Calculated properties

CrW3B3 [Cmcm] by r2SCAN -> mean atoms-in-molecules (AIM) basin volume for W 13.1 Å3, mean atoms-in-molecules (AIM) basin volume for Cr 9.1 Å3, mean atoms-in-molecules (AIM) basin volume for B 8.3 Å3